{"formula": "Nd5Co2O12", "sg": "C2/m, no. 12", "case": "transition: Curie", "xc": "r²SCAN", "energy of disordered spins above the order [meV per spin]": 19, "share of their size that disordered spins keep [%]": 102, "change of pressure as the spins disorder [GPa]": 0.0}
{"formula": "Fe8Al2Si", "sg": "C2/m, no. 12", "case": "transition: Curie", "xc": "r²SCAN", "energy of disordered spins above the order [meV per spin]": 230, "share of their size that disordered spins keep [%]": 93, "change of pressure as the spins disorder [GPa]": -1.2}
{"formula": "Zn2VO4", "sg": "Imma, no. 74", "case": "transition: Néel", "xc": "r²SCAN", "energy of disordered spins above the order [meV per spin]": 11, "share of their size that disordered spins keep [%]": 102, "change of pressure as the spins disorder [GPa]": 0.1}